DFT results

We ran r2SCAN meta-GGA on a W<sub>i</sub> center in 4H-CSi (N↑ − N↓ equivalent to 1 μB at q = +3 and 0 μB at q = +2) (remark: such barriers missed their lab check, and real ones can be far lower) and found that its classical thermal barrier for hole capture from the 1D configuration-coordinate model, starting charge state +2 is 0.01 eV and its Marcus barrier for valence-band hole capture by the +2 charge state is 0.01 eV.